Computed values

PBE0-D3(BJ)/SMD//B3LYP-D4 predicts that the aqueous cleavage of the Si-N bond of SiF3-NHSi(CH3)3 (a cluster model of SiCN) by H3PO4 (3 further explicit waters, etchant at 1 mol/L, associative path) (remark: this method missed its lab check; in ωB97M-V/SMD it lies below a neighboring minimum, so is no barrier from that side) has a Gibbs energy of the first transition state relative to the separated reactants (Si-O forms, 25 °C) of 31.8 kJ/mol and a Gibbs energy of the fourth transition state relative to the separated reactants (H transfer, 25 °C) of -32.2 kJ/mol. r2SCAN-D4/SMD//B3LYP-D4 predicts that the cleavage of the Si-N bond in Si(NH2)F2-NHSiH3 (Si3N4 cluster model) by aqueous HF in the presence of H3PO4 (associative mechanism, 3 additional explicit waters, preformed etchant complex at 1 mol/L) (remark: this method missed its lab check; no saddle was found, so a constrained structure stands in for it) has a Gibbs energy of the first transition state relative to the separated reactants (Si-O forms and H transfer, 25 °C) of 33.5 kJ/mol.